According to optB88-vdW, a neutral H interstitial in Sr2MgIr4Ge3 (P-4m2) (30-atom cell, from the pure elements) (remark: doubtful: it includes the strain energy of another functional's geometry) has a formation energy of 0.16 eV.
According to DFT (PBEsol), a neutral Al antisite on the Y site (4-fold site) in Y₅InAl₂ (Fmmm) (32-atom cell, from the pure elements) has a formation energy of -0.17 eV.
According to DFT (PBEsol), the neutral H interstitial in Ba₃PdSn₃ (P1̄) (28-atom cell, from the pure elements) has a formation energy of -0.33 eV.
At the r²SCAN+SOC level, the neutral S self-interstitial in Zn₆S₅Se (P1) (36-atom cell, from the pure elements) (remark: doubtful: it includes the strain energy of another functional's geometry) shows a formation energy of 2.29 eV.